First-principles data

SiH4* dissociation to SiH3* + H* over Si-precovered, Si-terminated NiSi2(111) (15.6 adatoms/nm²), 1.15 nm² cell by rev-vdW-DF2 (remark: this method missed its lab check on clean surfaces' barriers) → activation barrier relative to the adsorbed reactant 0.83 eV, TS energy vs. gas-phase reactant 0.65 eV, difference in gas-referenced transition-state energy between the covered and clean surfaces (covered − clean) 0.04 eV
Ru [P63/mmc, No. 194], ordered substitutional alloy with Ga occupying 1/16 of the Ru sites, neutral Ru15Ga cell of symmetry P-6m2, in tension along [0001], other stresses relaxed by GGA-PBEsol (remark: not checked against measurements; earlier instabilities weren't tested; the pure host has one before its peak) → ideal tensile strength (ITS, first local maximum in true stress) 34.5 GPa, engineering tensile strain at peak stress 12.5 %, change in ideal tensile strength relative to the pure host -27.6 %
oxygen interstitial (O_i) in the vicinity of the monolayer WSe2/a-HfO2 interface, 6.8 Å into the amorphous HfO2 from interface 2, bonded to 3 Hf at charge 0, bonded to 3 Hf at charge -2 by HSE06+D3(BJ) (remark: one site in one model; one charge is only metastable; the defect moves or rebonds away from this site; its depth differs with its charge; this method missed its lab check; includes rebonding) → mass-weighted structural difference between the equilibrium geometries in charge states 0 and -2 24.7 amu^½ Å
hydroxylated α-cristobalite SiO2(101) (single silanols, 4.9 OH/nm²), band of the symmetric C-H stretch of CH3 bonded to Si (3 modes per cell) at the reacting site before the step O-SiMe3* + MoO2Cl2 → O-MoO2Cl* + SiMe3Cl (earlier: SiMe3(NMe2) binds at O-H and loses NMe2 as HNMe2), 1.6 nm² cell by r2SCAN+rVV10 (remark: not checked against measurements) → IIR per cell (E ⊥ surface) 2.1 km/mol
4H-SiC, F(i)-Sc(Si), 4H polytype, charge -2, Cs symmetry, local vibrational mode: the highest of 4, mostly of atoms other than the defect's F by r2SCAN meta-GGA → fraction of the mode's kinetic energy on a C atom 2.24 Å from the defect's F atom (larger fraction of 2 such atoms) 0.59, kinetic energy fraction of the mode localized on the smaller contributor of the 2 C neighbors at 2.24 Å from the defect F 0.21, fraction of the mode's kinetic energy on a nearby Si atom (larger contribution of 2 such atoms) 0.08, normalised kinetic energy distribution (KED) weight of the Si atom contributing less to the mode out of 2 nearby 0.03
amorphous InGaO_x (In/Ga = 1/5), O atom (bonded to 3 In and 1 Ga; 3.55 Å from the defect) at interstitial H (charge +1; as a hydroxyl; nearest metals Ga at 2.3 Å, Ga at 2.5 Å, Ga at 2.7 Å, In at 2.9 Å and In at 3.1 Å) by LAK on r2SCAN geometries (remark: such values missed their lab check; a learned potential made the glass) → C_Q(¹⁷O) 2.42 MHz
reaction Co(acac)3* → Co(CH3C(O)CHC(CH2)O)(acac)2* + H* on Si-terminated CoSi2(111) precovered with 16.1 Si per nm², 1.49 nm² cell, acac: acetylacetonate by harmonic transition-state theory on rev-vdW-DF2 (remark: this method missed its lab check on clean surfaces' barriers; may be too fast, as any rise to the separated fragments isn't counted) → log10(kf/s⁻¹) at 200 °C -6.7, log10(kf/s⁻¹) at 300 °C -3.2, log10(kf/s⁻¹) at 400 °C -0.7, reactive sticking coefficient at 300 °C (log10) -10.7
TiSi [Pnma, No. 62], osmium interstitial migration, axes b < c < a by RPBE on r2SCAN geometries (remark: not checked against measurements) → diffusion barrier along [010] 1.39 eV, migration energy for three-dimensional diffusion 1.60 eV, solution energy at the highest saddle point, relative to bulk Os 5.36 eV